| Crystal | Space group | System | Functional | Calculated band gap [eV] |
|---|---|---|---|---|
| Mo3InO9 | P6mm | +3.6% uniaxial strain along [0001], other dimensions held | DFT-HSE06 | 0.00 |